First-principles data

DFT-LDA predicts that HfO2:Y (12.5 cat%) in the monoclinic P21/c phase with compensating V_O on 3.12% of sites (epitaxially strained to the (001) plane of the polar phase at +2% biaxial strain, in its own lowest-energy orientation, single Hf28Y4O62 SQS) (remark: not checked against measurements) has a shortest edge of the pseudocubic cell of 5.110 Å, a middle edge of the pseudocubic cell of 5.117 Å and a longest edge of the pseudocubic cell of 5.291 Å.